Calculated properties

Formula & Symmetry & System & Functional & Remark & Result \\
\hline
MnCo₅Ni₂ & I4/mmm & fixed MnCo₅Pt₂ cell & AM05 & - & density of electronic states g(E) within roughly 0.2 eV on either side of the Fermi level 1.213 states/eV per atom; spin polarization near EF -68.57 %; largest local spin magnetic moment μ_spin 3.198 Bohr magnetons \\
Zr₂S & P6₃/mmc & uniaxial ε_[0001] = +1.5%, ε⊥ = 0 & DFT (PBEsol) & - & density of electronic states g(E) within roughly 0.2 eV on either side of the Fermi level 0.478 states/eV per atom; strain energy 3.670 meV atom⁻¹; axial stress under uniaxial loading (tensile positive) 3.828 GPa \\
Ti₂Ta & Cmcm & - & HSEsol+SOC & doubtful: the k-mesh, or the interpolation on it, may be too coarse & density of electronic states g(E) within roughly 0.2 eV on either side of the Fermi level 0.835 states/eV per atom \\
Pb₅C₄Ge & I-4m2 & ε_biax = +0.5% in the (001) plane & OFR2 & - & density of electronic states g(E) within roughly 0.2 eV on either side of the Fermi level 0.141 states/eV per atom \\
MgTi₂C & R3m & - & r2SCAN meta-GGA & - & density of electronic states g(E) within roughly 0.2 eV on either side of the Fermi level 0.637 states/eV per atom; mean Fermi speed 3.064 10⁵ m/s; direction-averaged Drude plasma frequency 3.664 eV; bare in-plane plasma frequency ωp,ab 4.168 eV; ωp ∥ c 2.349 eV; orientation-averaged ρλ product 14.63 10⁻¹⁶ Ω m² \\
ordered LaIn₀.₅Ga₀.₅ & Fm-3m & - & rMS-RPBEl & - & density of electronic states g(E) within roughly 0.2 eV on either side of the Fermi level 0.545 states/eV per atom; mean Fermi speed 3.911 10⁵ m/s \\
HfMnAu₄ & P4/mmm & at p = 8 GPa & rSCAN & - & density of electronic states g(E) within roughly 0.2 eV on either side of the Fermi level 0.353 states/eV per atom; spin polarization near EF 14.66 %; largest local spin magnetic moment μ_spin 4.128 Bohr magnetons \\
Nb₄Pt & C2/m & - & DFT-LDA & - & density of electronic states g(E) within roughly 0.2 eV on either side of the Fermi level 0.833 states/eV per atom \\